{"compound": "amorphous InGaZnO4", "system": "12 O atoms (those within 4 Å of the defect) at an O vacancy (charge 0; the missing O was bonded to 2 In and 1 Ga; nearest metals In at 1.4 Å, Ga at 1.7 Å, In at 2.2 Å, Ga at 3.7 Å and Ga at 3.7 Å)", "method": "DFT (r2SCAN)", "remark": "not checked against measurements; a learned potential made the glass", "mean initial-state O 1s binding-energy shift (relative to the same atoms without the defect) [eV]": 0.12}
{"compound": "bare Ru(0001)", "system": "reaction Ru(chd)(CO)3 → Ru(chd)(CO)2* + CO* (Ru(chd)(CO)3 = tricarbonyl(1,3-cyclohexadiene)ruthenium) at a full inhibitor layer of trimethoxy(propyl)silane (bound by Si(nPr)(OMe)3 → SiC6H15O3* + ½ H2; 1.9 per nm²), 1.57 nm² cell", "method": "rev-vdW-DF2//r2SCAN+rVV10", "remark": "not checked against measurements; the inhibitors move aside, over an unknown barrier", "reaction energy (from the separated reactants to the adsorbed products) [eV]": -1.78}
{"compound": "amorphous SiO2 with 4.1 OH/nm²", "system": "band of the antisymmetric deformation of CH3 bonded to N (mixed with the antisymmetric deformation of CH3 bonded to C; scissor of CH2 bonded to C and N; 6 modes per cell) at the reacting site after the step O-H* + Hf(NEtMe)4 → O-Hf(NEtMe)3* + HNEtMe, 1.5 nm² surface cell", "method": "r2SCAN+rVV10", "remark": "such values missed their lab check in r2SCAN+rVV10; one small patch, and a learned potential made the glass; the product may have lower forms", "harmonic wavenumber (intensity-weighted mean) [cm-1]": 1469, "harmonic wavenumber with D in place of H [cm-1]": 1052}
{"compound": "bare Mo(110)", "system": "bis(acetylacetonato)dioxomolybdenum adsorbed on a full inhibitor layer of acetylacetone (enol) (bound by Hacac → C5H7O2* + ½ H2; 3.3 per nm²), 1.54 nm² cell", "method": "transition-state theory on optB88-vdW//r2SCAN+rVV10", "remark": "not checked against measurements; with estimated vibrations", "Arrhenius activation energy of molecular desorption (250 °C) [eV]": 0.98, "log10 of the rate constant of molecular desorption in s⁻¹ (150 °C)": 6.9, "log10 of the rate constant of molecular desorption in s⁻¹ (250 °C)": 9.1, "log10 of the rate constant of molecular desorption in s⁻¹ (350 °C)": 10.6}